formula & symmetry & system & method & remark & result \\
\hline
bixbyite indium(III) oxide & Ia-3 & interstitial sulfur diffusion, path: the lowest for long-range travel, charge +2 & GGA-PBEsol & a rival form or path lies close; not checked against measurements & ΔP$_{min}$, lowest principal value of the transition-state elastic dipole tensor less the orientational average of the ground-state one (P > 0 for expansion) -6.8 eV; intermediate principal component of the activation elastic dipole, saddle point minus orientation-averaged ground state (positive if it expands the crystal) -5.6 eV; largest principal value of the saddle-point elastic dipole tensor relative to the orientationally averaged ground-state dipole tensor (positive for lattice expansion) 10.3 eV \\
zinc blende ZnO doped with 16.7% Sr on the cation sites & - & stress-free, one quasi-random Zn40Sr8O48 cell & HSE06 on r2SCAN+rVV10 geometries & not checked against measurements & VBM position with the wurtzite VBM as zero, anion-aligned 0.02 eV; conduction-band offset relative to the wurtzite phase, aligned at the anions -0.04 eV \\
a-SiO$_2$ with a surface OH coverage of 4.1 per nm² & - & reaction O-H* + MoO2Cl2 → O-MoO2Cl* + HCl at a full inhibitor layer of butanoic acid (bound by nPrCOOH + OH* → C4H7O2* + H2O; 3.4 per nm²), less one molecule per cell,, 1.45 nm² cell, gas at 10 Pa & transition-state theory on optB88-vdW//r2SCAN+rVV10 & not checked against measurements; one patch of a glass that a learned potential made; the slab has a lower form; with estimated vibrations & log10 of the net rate per site in s⁻¹ at 250 °C, ignoring competing reactions 2.6; log10 of the net rate per site in s⁻¹ at 400 °C, ignoring competing reactions 1.8; log10 of the net rate per site in s⁻¹ at 550 °C, ignoring competing reactions 1.4 \\
zinc-blende gallium(III) phosphide & F-43m & hydrogen interstitial (H$_\text{i}$), charge 0, spin 1/2, about C3v symmetry, nucleus: Ga with 4 P at 2.37 to 2.63 Å, with the most spin & HSE & this charge is never the stable one; the isotropic part lacks core polarization & principal value of A(⁶⁹Ga) closest to zero 1347 MHz; intermediate-magnitude principal value of the ⁶⁹Ga hyperfine tensor 1347 MHz; ⁶⁹Ga principal hyperfine coupling constant (largest in magnitude) 1545 MHz \\
clean TiN(100) slab & - & surface N atom (bonded to 5 Ti, and to Mo of the adsorbate; 0.1 Å above the adsorbate-free surface's top heavy atom) beside intact adsorbed MoCl5, coverage 0.86 per nm² & r2SCAN ΔSCF on r2SCAN+rVV10 geometries & its lab check passed, but had no case like this; may be in another magnetic state; may include a change of magnetic state & N 1s core-level binding energy (CLBE, Fermi-level reference, aligned to one measured peak) 396.90 eV; N 1s binding energy shift relative to the substrate peak -0.32 eV; screening component of the substrate-referenced nitrogen 1s binding-energy shift -0.69 eV \\
pair of neutral K and Ti atoms in vacuum & - & lowest electronic state found, relative to the separate atoms & scalar-relativistic LDA & not checked against measurements & energy relative to the separated atoms at R = 1.1 Å 53.78 eV; energy relative to the separated atoms at R = 1.2 Å 36.03 eV; energy relative to the separated atoms at R = 1.3 Å 24.12 eV; energy relative to the separated atoms at R = 1.4 Å 15.95 eV; energy relative to the separated atoms at R = 1.5 Å 10.36 eV; energy relative to the separated atoms at R = 1.6 Å 6.578 eV \\
hafnon (hafnium orthosilicate) & - & bismuth substitutional on hafnium (Bi$_\text{Hf}$), in its lowest form at each charge & DD-r2SCAN & not checked against measurements & relaxation volume (charge state -1, electron reservoir at the VBM) 14.2 Å³; relaxation volume at charge -1, Fermi level at the bottom of the conduction band 10.4 Å³; slope of defect formation energy vs. (001) biaxial tensile strain, charge state -1, Fermi level at VBM -298 meV/%; ∂E$_{form}$/∂ε for [100] uniaxial loading with free lateral relaxation, tensile strain positive, charge -1, Fermi energy at the VBM -141 meV/% \\
the gas-phase reaction SeHEt → SeH2 + C2H4 & - & - & PBE0-D3(BJ) & not checked against measurements & heat of reaction at 298 K (ΔH, negative if exothermic) 101.6 kJ mol⁻¹; entropy of reaction, ΔS$_{rxn}$ (T = 298 K, P = 1 bar) 134 J/(mol K) \\
gaseous (allyl)(cyclopentadienyl)palladium (PdCp(allyl)) & - & C atom (bonded to H, 2 C and Pd; C-C 1.40 to 1.44 Å, C-Pd 2.41 Å; one of 5 alike), isolated molecule & r2SCAN ΔSCF on r2SCAN+rVV10 geometries & its lab check passed, but lacked some of these elements & binding energy E$_b$ of the carbon 1s level with respect to the vacuum level on a scale anchored to one measured peak 289.67 eV; C 1s XPS peak shift in binding energy, referenced to C with 4 bonded H neighbours in CH$_4$ vapour -1.17 eV; initial-state component of the C 1s binding energy shift with respect to C coordinated by 4 H atoms in gaseous CH$_4$ 0.62 eV; final-state effect on the C 1s core-electron binding energy shift from C bonded to 4 H in gaseous CH$_4$ -1.79 eV \\
gas-phase dissociative electron attachment e⁻ + Sb(OMe)2 → Sb(OMe)⁻ + OCH3 & - & - & PBE0-D3(BJ)//ωB97X-D3(BJ) & not checked against measurements & minimum energy thermochemically required for the reaction at 0 K 1.56 eV \\
LaRhGe2 & Cmcm & r2SCAN structure, axes c < a < b & r2SCAN + SOC + Boltzmann transport with a constant mean free path & the same calculation in r2SCAN missed its lab check; a component's sign depends on the scattering that is assumed; so anisotropic that a polycrystal's value can lie far from the mean & ordinary low-field Hall coefficient R$_H$ for B ∥ a at 295 K (negative for electrons) 4.07 ×10⁻¹⁰ m³/C; ordinary low-field Hall coefficient R$_H$ for B ∥ b at 295 K (negative for electrons) -0.229 ×10⁻¹⁰ m³/C; normal Hall coefficient at 295 K in a weak magnetic field parallel to c (negative for n-type conduction) 1.68 ×10⁻¹⁰ m³/C; ordinary ⟨R$_H$⟩ (295 K, B → 0, orientation average) 1.84 ×10⁻¹⁰ m³/C \\
cubic tungsten & Im-3m & (3 3 -2) free surface, unreconstructed, vicinal to (110) & r2SCAN+rVV10 on rescaled PBEsol geometries & not checked against measurements & vacuum work function 4.35 eV \\